1. WO(OH)3F···H2O precursor complex on the gas-phase protolysis pathway to WO(OH)4 + HF, in the singlet electronic state: r²SCAN-D4//ωB97X-D3(BJ) (remark: not checked against measurements) enthalpy relative to the separated reactants at 298 K -48.8 kJ/mol